Simulation summary

formula; space group; functional; result
tetragonal Hf₄Cr; I4/m, tetragonal; GGA-PBEsol; "density 13.19 g/cc; average distance from each atom to its closest neighbor 2.716 Å; cell parameter a 7.686 Å; lattice parameter c 3.265 Å; average nearest-neighbor distance at the 14-coordinate Hf site 3.151 Å"
tetragonal CaZrGa; P4/nmm, tetragonal; HSE06; lowest zone-centre optic mode frequency (negative when imaginary) 109.8 cm-1